According to r²SCAN ΔSCF on r²SCAN+rVV10 geometries, a surface Hf atom (bonded to 4 O, and to O of the adsorbate; 0.8 Å below the adsorbate-free surface's top heavy atom) beside intact adsorbed CO on clean m-HfO2(001) (areal coverage of 0.95 per square nanometer) (remark: its lab check passed, but had no case like this; the surface is metastable, as it has a lower form; a bond of the surface opens; less sure for a transition metal in a compound) has a Hf 4f7/2 core-level shift with respect to the substrate line of 0.08 eV, an initial-state contribution to the Hf 4f7/2 core-level shift relative to the substrate peak of -0.18 eV and a Hf 4f7/2 XPS shift due to final-state effects, measured from the substrate's own peak of 0.26 eV.